DFT results

TcH3C2O2Cl2 in P-1 was studied in r2SCAN+rVV10 shifted to the HSE06 gap, where its onset of direct absorption at 1 per μm equals 2.96 eV, its calculated onset above band gap equals 0.02 eV, its onset of direct absorption at 10 per μm equals 3.02 eV, its direct absorption at 589 nm equals 0.00 per μm and its efficiency of an ideal solar cell 0.5 μm thick by direct absorption equals 4.4 %.
Within r2SCAN shifted to the HSE06 gap, Sm2SiO4Se in Pbcm (remark: 4f levels left out) is found to have an onset of direct absorption at 1 per μm of 3.76 eV, a calculated onset above band gap of 0.10 eV, an onset of direct absorption at 10 per μm of 3.91 eV, a direct absorption at 589 nm of 0.00 per μm and an efficiency of an ideal solar cell 0.5 μm thick by direct absorption of 0.4 %.
PbCeTeO6 in P-31c was studied in r2SCAN shifted to the HSE06 gap, where its onset of direct absorption at 1 per μm equals 3.24 eV, its calculated onset above band gap equals 0.41 eV, its onset of direct absorption at 10 per μm equals 3.69 eV, its direct absorption at 589 nm equals 0.00 per μm and its efficiency of an ideal solar cell 0.5 μm thick by direct absorption equals 2.9 %.
Within r2SCAN shifted to the HSE06 gap, BaAuO2 in C2/m is found to have an onset of direct absorption at 1 per μm of 3.31 eV, a calculated onset above band gap of 0.56 eV, an onset of direct absorption at 10 per μm of 3.81 eV, a direct absorption at 589 nm of 0.00 per μm and an efficiency of an ideal solar cell 0.5 μm thick by direct absorption of 2.3 %.
Within r2SCAN+rVV10 shifted to the HSE06 gap, C13H13N3O4 in Pc is found to have an onset of direct absorption at 1 per μm of 2.85 eV, a calculated onset above band gap of 0.08 eV, an onset of direct absorption at 10 per μm of 3.95 eV, a direct absorption at 589 nm of 0.00 per μm and an efficiency of an ideal solar cell 0.5 μm thick by direct absorption of 2.6 %.
C15H17N3O in P-1 was studied in r2SCAN+rVV10 shifted to the HSE06 gap, where its onset of direct absorption at 1 per μm equals 3.70 eV, its calculated onset above band gap equals 0.12 eV, its onset of direct absorption at 10 per μm equals 3.72 eV, its direct absorption at 589 nm equals 0.00 per μm and its efficiency of an ideal solar cell 0.5 μm thick by direct absorption equals 0.5 %.
BiNbO4 in C2 was studied in r2SCAN shifted to the HSE06 gap, where its onset of direct absorption at 1 per μm equals 4.59 eV, its calculated onset above band gap equals 0.91 eV, its onset of direct absorption at 10 per μm equals 4.82 eV, its direct absorption at 589 nm equals 0.00 per μm and its efficiency of an ideal solar cell 0.5 μm thick by direct absorption equals 0.0 %.
Within r2SCAN shifted to the HSE06 gap, LiSrP3O9 in P-1 is found to have an onset of direct absorption at 1 per μm of 8.40 eV, a calculated onset above band gap of 0.76 eV, an onset of direct absorption at 10 per μm of 9.43 eV, a direct absorption at 589 nm of 0.00 per μm and an efficiency of an ideal solar cell 0.5 μm thick by direct absorption of 0.0 %.
Within r2SCAN shifted to the HSE06 gap, CsCa(NO2)3 in R3 is found to have an onset of direct absorption at 1 per μm of 4.72 eV, a calculated onset above band gap of 0.06 eV, an onset of direct absorption at 10 per μm of 5.89 eV, a direct absorption at 589 nm of 0.00 per μm and an efficiency of an ideal solar cell 0.5 μm thick by direct absorption of 0.0 %.
Within r2SCAN shifted to the HSE06 gap, CaAcPuO6 in P-31c is found to have an onset of direct absorption at 1 per μm of 3.24 eV, a calculated onset above band gap of 0.04 eV, an onset of direct absorption at 10 per μm of 3.52 eV, a direct absorption at 589 nm of 0.00 per μm and an efficiency of an ideal solar cell 0.5 μm thick by direct absorption of 2.6 %.
CaMg3SiN4 in I41/a was studied in r2SCAN shifted to the HSE06 gap, where its onset of direct absorption at 1 per μm equals 4.25 eV, its calculated onset above band gap equals 0.55 eV, its onset of direct absorption at 10 per μm equals 4.66 eV, its direct absorption at 589 nm equals 0.00 per μm and its efficiency of an ideal solar cell 0.5 μm thick by direct absorption equals 0.0 %.
Fe2SnCl6 in C2/m was studied in r2SCAN+U shifted to the HSE06 gap, where its onset of direct absorption at 1 per μm equals 3.36 eV, its calculated onset above band gap equals 0.09 eV, its onset of direct absorption at 10 per μm equals 4.15 eV, its direct absorption at 589 nm equals 0.00 per μm and its efficiency of an ideal solar cell 0.5 μm thick by direct absorption equals 1.8 %.
Bi3InO6 in R-3 was studied in r2SCAN shifted to the HSE06 gap, where its onset of direct absorption at 1 per μm equals 3.42 eV, its calculated onset above band gap equals 0.04 eV, its onset of direct absorption at 10 per μm equals 3.77 eV, its direct absorption at 589 nm equals 0.00 per μm and its efficiency of an ideal solar cell 0.5 μm thick by direct absorption equals 1.6 %.
PbAlBrCl4 in C2/m was studied in r2SCAN+rVV10 shifted to the HSE06 gap, where its onset of direct absorption at 1 per μm equals 4.83 eV, its calculated onset above band gap equals 0.04 eV, its onset of direct absorption at 10 per μm equals 5.27 eV, its direct absorption at 589 nm equals 0.00 per μm and its efficiency of an ideal solar cell 0.5 μm thick by direct absorption equals 0.0 %.
Within r2SCAN+rVV10 shifted to the HSE06 gap, BiGa2Se4 in P4/nnc is found to have an onset of direct absorption at 1 per μm of 2.93 eV, a calculated onset above band gap of 0.12 eV, an onset of direct absorption at 10 per μm of 3.03 eV, a direct absorption at 589 nm of 0.00 per μm and an efficiency of an ideal solar cell 0.5 μm thick by direct absorption of 5.4 %.
C16H15FO4 in P-1 was studied in r2SCAN+rVV10 shifted to the HSE06 gap, where its onset of direct absorption at 1 per μm equals 3.42 eV, its calculated onset above band gap equals 0.10 eV, its onset of direct absorption at 10 per μm equals 3.45 eV, its direct absorption at 589 nm equals 0.00 per μm and its efficiency of an ideal solar cell 0.5 μm thick by direct absorption equals 1.6 %.